First-principles data

- Sr4Ir4Ga2SiGe [No. 107]: HSE06 hybrid DFT electronic DOS in a window of about ±0.4 eV centered on the Fermi energy 0.390 states/eV per atom
- CsMg4SbAs2 [No. 123]: DFT (PBEsol) hole conductivity effective mass (directional harmonic mean) 0.523 m_e
- Mg2ZnCdO4 [No. 1], Cm atomic arrangement: DFT (PBEsol) volume per atom 10.4 Å³/atom
- gallium(III) telluride, sheet, keeping the Sb2Te3 lattice: DFT (PBEsol) work function Φ 4.83 eV
- EuNiSn3 [No. 107], biaxially strained by +0.8% in the (001) plane: PET-OMat-S (machine-learned potential) volume per atom 24.7 Å³/atom
- KAsTi2O6 [Amm2], at 6 GPa: TPSS hole conductivity effective mass (directional harmonic mean) 1.624 m_e
- Pb3CdSe2Te2 [R-3m], +1.5% biaxial strain in the (11-20) plane, other dimensions held: B3PW91 computed bandgap energy 1.44 eV
- Ca6AlSnO2 [Fm-3m], +3% biaxial strain in the (001) plane: PET-MAD-S 1.6 (machine-learned potential) E_strain 13.05 meV atom⁻¹, mean in-plane stress σ∥ (positive = tensile) 2.894 GPa